Simulation summary

Formula, Symmetry, Functional, Enthalpy of formation [eV atom⁻¹]
B₈AsP₃Sb₄, No. 5, PET-OMAD-S (machine-learned potential), 0.05